Computed values

a regular Si-Si bond with added OH near the interface of SiO2 on Si0.75Ge0.25(001) strained to Si, 1.6 Å into the Si0.75Ge0.25 from interface 1
functional: HISS
remark: one site in one model; a lower structure may be missing; not checked against measurements
binding energy (positive if bound) relative to a free OH radical, charge +1 before and after: 4.77 eV
binding energy relative to the gas-phase OH radical (positive when bound), Fermi energy at the VBM of Si0.75Ge0.25: 3.74 eV
E_bind (gas-phase OH radical reference, >0 = bound), E_F at midgap of Si0.75Ge0.25: 3.16 eV